Q: What does DFT (PBEsol) give for a (100) film of ScMnSi (about 8 Å thick (on the ordered crystal's own axes))?
A: The density of states within about 0.2 eV of the Fermi level is 1.014 states/eV per atom, the spin polarisation near the Fermi level is -11.97 % and the largest spin moment on one atom is 2.544 μB.

Task: estimate the r2SCAN meta-GGA result for the (001) surface of LuVO3 in Pnma (10.3 Å film).
Answer: work function 3.54 eV

Q: What does SCAN+rVV10 give for As on the P site in AgZrPO5 in C2/c, #15 (1-in-4 replacement) (remark: doubtful: it includes the strain energy of another functional's geometry)?
A: The substitution energy is 4.20 eV.

Q: What does HSE06 hybrid DFT give for the (10-10) face of Ta3V3Rh2 in R32, #155 (8.0-Å-thick slab)?
A: The work function is 4.00 eV.

Task: estimate the HSE06 hybrid DFT result for the (11-20) surface of AlBAs2 in R3m (3.7 Å film).
Answer: ionization potential 5.90 eV

Task: estimate the DFT-LDA result for the (0 0 1) face of HfGaAl in P4/nmm, #129 (20.9-Å-thick slab).
Answer: work function 4.43 eV

Task: estimate the r2SCAN meta-GGA result for a thin (001)-oriented layer of Hf2PtAu (ca. 13 Å thick, in the ordered crystal's own setting, outermost Hf sites occupied by Ti) (remark: doubtful).
Answer: work function 3.71 eV

Q: What does BEEF-vdW give for Be on the Sn site in Cu2ZnSnS4 in I-4, #82 (1-in-4 replacement) (remark: doubtful: the moment doesn't fit the electron count, so bands are partly filled on this k-mesh)?
A: The net spin moment of the cell is 0.618 μB and the largest spin moment on one atom is 0.066 μB.

Q: What does DFT (PBEsol) give for a thin (0001)-oriented layer of Fe2Al (approx. thickness: 10 Å, orientation: {111} (parent cubic basis), substitution: Mn for outermost Fe)?
A: The net moment is 1.56 μB per atom.

Task: estimate the HSE06 hybrid DFT result for Cl substituting for Se in MoCu3Se4 in P-43m (1 in 16).
Answer: substitution energy 0.68 eV

Task: estimate the HSE06 hybrid DFT result for Sc3Al3SiN5 in Cm, #8 (dopants close together) (remark: doubtful: it includes the strain energy of another functional's geometry).
Answer: interaction energy of the pair (negative for attraction) -5.566 eV

Task: estimate the r2SCANh result for MgAs3P in Pc.
Answer: onset of strong absorption (10 per μm) 2.232 eV, reflectance at 589 nm 34.16 %, refractive index at 589 nm 3.782, extinction coefficient at 589 nm 0.330, refractive index at 193 nm 1.917 and extinction coefficient at 193 nm 2.745

Task: estimate the DFT (PBEsol) result for the (10-10) face of Y3IrAu2In3 in P-62m, #189 (13.2-Å-thick slab).
Answer: work function 3.52 eV

Task: estimate the HISS result for WC-type RuB.
Answer: density of states within about 0.4 eV of the Fermi level 0.190 states/eV per atom

Q: What does HSE06 hybrid DFT give for the (1 1 0) face of GaAlSb2 in Pca2_1, #29 (10.6-Å-thick slab)?
A: The ionization potential is 4.57 eV.

Task: estimate the HSE06 hybrid DFT result for RbMgMnCl6 in C2.
Answer: volume 29.3 Å³ per atom

Task: estimate the DFT-LDA result for Na substituting for Ca in CaB2S4 in Cccm (1 in 6).
Answer: calculated widest gap near the Fermi level 2.326 eV and calculated gap between filled and empty levels 0.000 eV

Task: estimate the OFR2 result for Hf on the Ca site (next to 3 Ba, 1 Ca and 4 Sr) in Ba2Sr2Ca3 in R-3m, #166 (1-in-12 replacement) (remark: doubtful: it includes the strain energy of another functional's geometry).
Answer: substitution energy 2.48 eV

Q: What does HSE06 hybrid DFT give for a neutral Sr-on-Sn antisite (site 2 of 3) in Sr2MgGa3Sn4 in P-4m2 (30-atom cell, from the pure elements) (remark: doubtful: it includes the strain energy of another functional's geometry)?
A: The defect formation energy is 0.17 eV.

Q: What does rMS-RPBEl give for a neutral Ir vacancy in Sc3Ir3Ge2Si in P31m (27-atom cell, from the pure elements) (remark: doubtful: it includes the strain energy of another functional's geometry)?
A: The defect formation energy is 2.76 eV.

Q: What does BEEF-vdW give for Au on the Co site in MnCoPdNi in P4_2/mmc, #131 (1-in-8 replacement) (remark: doubtful: it includes the strain energy of another functional's geometry)?
A: The substitution energy is -0.25 eV.

Task: estimate the HSE06 hybrid DFT result for the (1 1 1) face of Ba2Sr6Au in Fm-3m, #225 (21.1-Å-thick slab) (remark: doubtful).
Answer: density of states within about 0.2 eV of the Fermi level 1.089 states/eV per atom

Task: estimate the r2SCAN meta-GGA result for the neutral As vacancy (site 3 of 3) in Ca2Pd3AuAs4 in P-4m2, #115 (40-atom supercell, referenced to the pure elements).
Answer: defect formation energy 1.95 eV

Q: What does BEEF-vdW give for the neutral O vacancy (site 2 of 2) in Ca3TaO6 in R-3, #148 (40-atom supercell, referenced to the pure elements) (remark: doubtful: it includes the strain energy of another functional's geometry)?
A: The defect formation energy is -0.49 eV.

Task: estimate the r2SCAN meta-GGA result for Al substituting for Sn (site 1 of 2) in SnGe4 in Cm (1 in 6).
Answer: density of states within about 0.4 eV of the Fermi level 0.136 states/eV per atom

Task: estimate the r2SCAN+rVV10 result for N on the C site (next to 5 Ti and 1 V) in Ti2VC3 in I4/mmm, #139 (dopant: N, 16.7%).
Answer: density of states within about 0.4 eV of the Fermi level 0.385 states/eV per atom

Q: What does r2SCAN+SOC give for the (100) surface of HfS in I41md (11.8 Å film) (remark: doubtful: it includes the strain energy of another functional's geometry)?
A: The surface energy is 1.74 J/m².

Q: What does OFR2 give for Ga on the Si site (site 2 of 5) in SnSi5 in Cmc2_1, #36 (1-in-30 replacement) (remark: doubtful: it includes the strain energy of another functional's geometry)?
A: The substitution energy is 0.06 eV.

Task: estimate the r2SCAN meta-GGA result for a neutral Ge interstitial in AuCu2GeTe4 in I-42m, #121 (32-atom supercell, referenced to the pure elements).
Answer: defect formation energy 0.84 eV

Task: estimate the DFT (PBEsol) result for ZrCo2As2 in P4/nmm, #129.
Answer: lattice constant a 3.963 Å, lattice constant c 9.074 Å, density 8.365 g/cm³, mean distance to the nearest neighbour 2.407 Å and shortest distance between two atoms 2.227 Å

Task: estimate the HSE06 hybrid DFT result for Sc6As5Se in C2/m, #12.
Answer: density of states within about 0.4 eV of the Fermi level 0.161 states/eV per atom

Task: estimate the rVV10 result for InAlSe3 in R3m, #160.
Answer: lowest optical phonon at the zone centre (negative if imaginary) 33.36 cm⁻¹